Computed values

compound	space group	system	method	E_vac − E_CBM [eV]
CHf₂N₄(11-20) slab	P-3m1, trigonal	7.0 Å film	HISS+SOC	2.44